Simulation summary

Formula; Symmetry; Theory; Reflectance dip wavelength [nm]; Reflectance at the local minimum of the reflection spectrum [%]
AgCa3O4; Pm-3m; r2SCAN; 560; 1
Hf3MgN4; Pm-3m; r2SCAN; 420; 2
Pd4CuSb2; P4/mmm; r2SCAN; 450; 29
PtTi3C; Imma; r2SCAN; 520; 43
Ga2Zn2Ca2Sr; R-3m; r2SCAN; 420; 45
BiLaSr; P4/nmm; r2SCAN+rVV10; 540; 33
Y2AsSe; R-3m; r2SCAN; 680; 4
In4PdMg5; P4/mmm; r2SCAN; 440; 77
InRuLa2; Amm2; r2SCAN; 740; 54
BaLaMg10; Pmmm; r2SCAN; 570; 65
CuHf2Ge; P21/m; r2SCAN; 430; 34
CuAg2GeSe4; I-4; r2SCAN; 500; 19
Ni5GeB2; I4/mcm; r2SCAN; 410; 38
In3Pt2La; P6/mmm; r2SCAN; 480; 39
Rh6Y5Ca; Immm; r2SCAN; 460; 32
Sn2Ni3Li3; R3m; r2SCAN; 400; 32
PtPd2Hf; I4/mmm; r2SCAN; 720; 45
NiCo3; Cmmm; r2SCAN; 510; 58
ScMgPt2Al2; P-3m1; r2SCAN; 400; 42
IrMgAs; P-62m; r2SCAN; 440; 34
ZnAgLaCa; F-43m; r2SCAN; 420; 34
simple hexagonal graphite (carbon); -; r2SCAN+rVV10; 460; 22
CaYAgAu; F-43m; r2SCAN; 540; 30
AlV7; Cmmm; r2SCAN; 480; 51